DFT results

formula	symmetry	method	result
AuLi2PSe4	I-42m	optB88-vdW	Γ-point frequency of the computational cell's topmost phonon branch 399.4 cm-1
HgTeS2	C2/m	r2SCAN+D3(BJ)	Γ-point frequency of the computational cell's topmost phonon branch 351.5 cm-1
CsKH2O2	P1	r2SCAN	Γ-point frequency of the computational cell's topmost phonon branch 3597 cm-1
Cs2KMoBr4F2	I4/mmm	r2SCAN	Γ-point frequency of the computational cell's topmost phonon branch 488.5 cm-1
In3AlGa2Sb6	P31m	r2SCAN	Γ-point frequency of the computational cell's topmost phonon branch 294.6 cm-1; InGaSb2–InAlSb2 mixing energy (P3m1 endmembers as reference) 1.416 meV/atom
Ga2BN2As	Imm2	r2SCAN	Γ-point frequency of the computational cell's topmost phonon branch 790.7 cm-1
Al8C2S7O	Cm	PBEsol	Γ-point frequency of the computational cell's topmost phonon branch 746.6 cm-1
BeHg3Te4	I-42m	GAM	Γ-point frequency of the computational cell's topmost phonon branch 383.4 cm-1